ωB97M-V//ωB97X-D3(BJ) gives gaseous BMeEt (name: ethyl(methyl)boron) an AIE of 5.81 eV.

ωB97M-V//ωB97X-D3(BJ) predicts that gaseous Nb(O)H2 (name: dihydridooxoniobium) (remark: not checked against measurements; a ground state's spin is unsure) has an adiabatic IP (cation undergoes rearrangement) of 7.85 eV.

CCSD(T)//ωB97X-D3(BJ) gives gaseous CrO3 (name: chromium trioxide) (remark: a large triples correction; spin-contaminated) an AIE of 11.95 eV.

CCSD(T)//ωB97X-D3(BJ) gives gaseous Co(NO) (name: nitrosylcobalt) (remark: not checked against measurements; a ground state's spin is unsure; lacks the spin-orbit correction) an AIE of 6.97 eV and an EA (adiabatic) of 1.39 eV.

r²SCAN-D4//ωB97X-D3(BJ) gives gaseous BCl3 (name: boron trichloride) an AIE of 11.13 eV.

B2GP-PLYP-D3(BJ)//ωB97X-D3(BJ) gives gaseous LaI2 (name: lanthanum diiodide) (remark: not checked against measurements) an AIE of 5.88 eV and an EA (adiabatic) of 1.49 eV.

r²SCAN-D4//ωB97X-D3(BJ) gives gaseous Ir(CO)(PMe3) (name: carbonyl(trimethylphosphine)iridium) (remark: not checked against measurements; includes a large, rough spin-orbit shift) an AIE of 6.62 eV, a vertical electron affinity of 0.50 eV and an EA (adiabatic) of 1.04 eV.

CCSD(T)//ωB97X-D3(BJ) gives gaseous OsO4 (name: osmium tetroxide) (remark: not checked against measurements; spin-contaminated) an AIE of 12.49 eV.

ωB97M-V//ωB97X-D3(BJ) gives gaseous (CH3)2COH (remark: not checked against measurements) an AIE of 6.04 eV.

ωB97M-V//ωB97X-D3(BJ) predicts that gaseous GaMe2(NiPr2) (name: (diisopropylamido)dimethylgallium) (remark: not checked against measurements) has an AIE of 7.01 eV.

ωB97M-V//ωB97X-D3(BJ) predicts that gaseous SbCl(OEt) (name: chloro(ethoxo)antimony) (remark: not checked against measurements) has an AIE of 7.53 eV.

PBE0-D3(BJ)//ωB97X-D3(BJ) predicts that gaseous PH2F (name: fluorophosphine) (remark: not checked against measurements) has an AIE of 9.85 eV.

CCSD(T)//ωB97X-D3(BJ) gives gaseous C2H5 (name: ethyl radical) an AIE of 8.09 eV.

ωB97M-V//ωB97X-D3(BJ) gives gaseous LaCl2(PH3) (name: dichloro(phosphine)lanthanum) (remark: not checked against measurements) an AIE of 5.28 eV.

CCSD(T)//ωB97X-D3(BJ) predicts that gaseous GaMe2F (name: fluorodimethylgallium) (remark: not checked against measurements) has an AIE of 9.67 eV, an EA (adiabatic) of 0.19 eV and a vertical photodetachment energy of the anion of 1.15 eV.

B2GP-PLYP-D3(BJ)//ωB97X-D3(BJ) predicts that gaseous Mo(iPr)F5 (name: pentafluoro(isopropyl)molybdenum) (remark: not checked against measurements; DFT may falsely share the charge between the ion's pieces) has an adiabatic ionization energy (AIE) with the cation as a loose complex of fragments of 7.93 eV.

CCSD(T)//ωB97X-D3(BJ) gives gaseous AsH2 (name: arsenic dihydride) an AIE of 9.35 eV.

PBE0-D3(BJ)//ωB97X-D3(BJ) gives gaseous CFCl2Br (name: bromodichlorofluoromethane) (remark: not checked against measurements) an adiabatic ionization energy (AIE) with the cation as a loose complex of fragments of 10.42 eV, an EA (adiabatic) of 1.34 eV and a vertical photodetachment energy of the anion of 2.92 eV.

r²SCAN-D4//ωB97X-D3(BJ) predicts that gaseous MeCN (name: acetonitrile) has an AIE of 11.68 eV.

PBE0-D3(BJ)//ωB97X-D3(BJ) gives gaseous SF4Cl (name: chlorotetrafluorosulfur) an AIE of 9.41 eV.

PBE0-D3(BJ)//ωB97X-D3(BJ) gives gaseous BCl2(NMe2) (name: dichloro(dimethylamino)borane) (remark: not checked against measurements) an AIE of 8.97 eV.

ωB97M-V//ωB97X-D3(BJ) predicts that gaseous ZnEt(NMe2) (name: (dimethylamido)(ethyl)zinc) (remark: not checked against measurements; a structure keeps a stray imaginary mode) has an AIE of 7.27 eV.

B2GP-PLYP-D3(BJ)//ωB97X-D3(BJ) gives gaseous Ir(NH2) (name: amidoiridium) (remark: not checked against measurements) an AIE of 8.08 eV.

B2GP-PLYP-D3(BJ)//ωB97X-D3(BJ) predicts that gaseous ReI5 (name: rhenium pentaiodide) (remark: not checked against measurements; a ground state's spin is unsure) has an adiabatic IP (cation undergoes rearrangement) of 8.12 eV.

B2GP-PLYP-D3(BJ)//ωB97X-D3(BJ) gives gaseous VO(OH)3 (name: trihydroxooxovanadium) (remark: not checked against measurements) an AIE of 11.13 eV, a vertical electron affinity of -0.08 eV, an EA (adiabatic) of 1.04 eV and a vertical photodetachment energy of the anion of 1.90 eV.

PBE0-D3(BJ)//ωB97X-D3(BJ) gives gaseous Se(vinyl) (name: vinylselenium) (remark: not checked against measurements; a ground state's spin is unsure) an adiabatic IP (cation undergoes rearrangement) of 8.49 eV.

ωB97M-V//ωB97X-D3(BJ) predicts that gaseous BCl(StBu) (name: (tert-butanethiolato)chloroboron) (remark: not checked against measurements) has an AIE of 6.34 eV.

PBE0-D3(BJ)//ωB97X-D3(BJ) gives gaseous Ge2H6 (name: digermane) (remark: not checked against measurements) an AIE of 9.19 eV.

ωB97M-V//ωB97X-D3(BJ) predicts that gaseous Hf(OMe)4(NHMe2) (name: (dimethylamine)tetramethoxohafnium) (remark: not checked against measurements; DFT may falsely share the charge between the ion's pieces) has an adiabatic ionization energy (AIE) with the cation as a loose complex of fragments of 7.85 eV.

r²SCAN-D4//ωB97X-D3(BJ) gives gaseous AcOtBu (name: tert-butyl acetate) an AIE of 9.19 eV.

B2GP-PLYP-D3(BJ)//ωB97X-D3(BJ) gives gaseous SiH2(SiMe3) (name: dihydrido(trimethylsilyl)silicon) an AIE of 7.00 eV.

PBE0-D3(BJ)//ωB97X-D3(BJ) gives gaseous NF3 (name: nitrogen trifluoride) (remark: not checked against measurements) an AIE of 12.21 eV, an adiabatic electron affinity (AEA) with a strongly stretched anion geometry of 1.33 eV and an E(neutral) − E(anion) at the optimised anion geometry (strongly stretched) of 3.36 eV.